[r²SCAN] Sc_Al at the Σ5 (210)[001] STGB in L1₂ Al3Sc, substituting on the most compressed Al site, one antisite atom per 1.12 nm² (remark: not checked against measurements): segregation energy from a substitutional site in bulk Al3Sc (negative if bound) = -0.26 eV